Q: What does r2SCAN with HSE06 band edges give for Ni2Si on H-terminated diamond(001) (remark: this method failed its lab check)?
A: The electron barrier is 4.92 eV and the hole barrier is 0.38 eV.

Q: What does r2SCAN+rVV10 give for Fm-3m HfN(100) on P213 RuSi(100)?
A: The shortest distance across is 2.11 Å and the interface dipole is -2.48 eV.

Task: estimate the r2SCAN+rVV10 with HSE06 band edges result for a film of monoclinic As2Se3(010) on cubic Cu3TaTe4(110).
Answer: valence offset (film less substrate) -0.99 eV and conduction offset (film less substrate) -0.66 eV

Q: What does r2SCAN+rVV10 with HSE06 band edges give for a film of cubic ZnS(110) on cubic C(110)?
A: The valence offset (film less substrate) is -0.63 eV and the conduction offset (film less substrate) is -2.53 eV.

Q: What does HSE06 give for Zn_Ga substitutional defect at the interface between Pd(001) and GaAs(001) (at a coverage of 1.56 × 10¹⁴ atoms cm⁻²) (remark: an idealized interface; the same calculation in r2SCAN failed its lab check on Si and Ge)?
A: The energy relative to the main interface site (in place of Ga, in the interior of GaAs) is 0.55 eV and the energy relative to the main interface site (in place of Ga, in the third atomic layer of GaAs) is 0.00 eV.

Q: What does r2SCAN+rVV10 with HSE06 band edges give for Ca(111)/wurtzite-structured ZnO(10−10)?
A: The electron barrier is -0.71 eV.

Q: What does r2SCAN+rVV10 give for a film of tetragonal CdZnTe2(112) [zincblende (110)] on tetragonal CdSnAs2(110), lattice match 2 (remark: not checked against measurements)?
A: The valence offset (film less substrate) is -0.04 eV and the conduction offset (film less substrate) is 1.08 eV.

Task: estimate the r2SCAN+rVV10 result for tetragonal ZrO2(100) on orthorhombic Ca3Ti2O7(100).
Answer: work of separation 1.37 J/m², shortest distance across 2.08 Å and interface dipole 2.22 eV